* Ba3Au in #166: HSE06 hybrid DFT (remark: doubtful: it includes the strain energy of another functional's geometry) formation energy -0.4 eV per atom